crystal & case & functional & remark & impurity segregation energy from substitutional solution in bulk copper, energetically most favourable site (negative if bound) [eV] \\
\hline
Cl impurity at the Sigma 11 (113) symmetric tilt boundary about [1$\bar{1}$0] in fcc Cu & one solute per 0.85 nm² of boundary area & r2SCAN & this method missed its lab check & -0.51 \\